First-principles data

r2SCAN+D3(BJ) gives an isolated sheet of WMoS3Se [Cm] (2 ML) a cleavage energy of 0.47 J/m2.
rev-vdW-DF2 predicts that a sheet of PbSnO2 [P4mm] (2 layers) has a cleavage energy of 0.56 J/m2.
PBE+D3(BJ) gives an isolated sheet of 1T-PtSSe (3 ML) a cleavage energy of 0.75 J/m2.
PET-OMat-S+D3(BJ) (machine-learned potential) gives an isolated sheet of 3R-WS2 (2 ML) a cleavage energy of 0.55 J/m2.
PBE+D3(BJ) gives an isolated sheet of Nb5S8 [C2/m] (1L) a cleavage energy of 0.65 J/m2.
PBE+D3(BJ) predicts that an isolated sheet of AlCl3 [C2/m] (2 ML) has a cleavage energy of 0.19 J/m2.
PET-MAD-S 1.6+D3(BJ) (machine-learned potential) gives a sheet of GaTe [R3m] (1 layer) a cleavage energy of 0.27 J/m2.
SevenNet-l3i5+D3(BJ) (machine-learned potential) gives a sheet of Sb4Se3Te3 [Cm] (2 layers) a cleavage energy of 0.43 J/m2.